Simulation summary

Q: What does DFT (r2SCAN) give for LiCa2C3H [P4/mbm]?
A: The distance between nearest carbon atoms is 1.32 Å, the nearest-neighbour Li–H distance is 1.87 Å and the nearest-neighbour Ca–H distance is 2.49 Å.

Task: estimate the DFT (r2SCAN) result for RuO2 [P42/mnm].
Answer: nearest-neighbour Ru–O distance 1.94 Å

Task: estimate the DFT (r2SCAN) result for ZrAg3F7 [Cm].
Answer: nearest-neighbour Zr–F distance 2.04 Å and nearest-neighbour Ag–F distance 2.27 Å

Task: estimate the r2SCAN+U result for RhNiBa2O6 [Fm-3m].
Answer: nearest-neighbour Rh–O distance 1.94 Å, nearest-neighbour Ni–O distance 2.07 Å and nearest-neighbour Ba–O distance 2.84 Å

Q: What does r2SCAN+rVV10 give for B1 lead(II) telluride?
A: The nearest-neighbour Pb–Te distance is 3.25 Å.

Task: estimate the r2SCAN+rVV10 result for Ba2LaGaS5 [P-1].
Answer: nearest-neighbour Ga–S distance 2.23 Å, nearest-neighbour La–S distance 2.81 Å and nearest-neighbour Ba–S distance 3.13 Å

Q: What does DFT (r2SCAN) give for wadeite-type TiRb2Si3O9?
A: The nearest-neighbour Si–O distance is 1.60 Å, the nearest-neighbour Ti–O distance is 1.95 Å and the nearest-neighbour Rb–O distance is 2.94 Å.

Task: estimate the DFT (r2SCAN) result for pseudo-hollandite Cr5TlS8.
Answer: nearest-neighbour Cr–S distance 2.35 Å and nearest-neighbour Tl–S distance 3.34 Å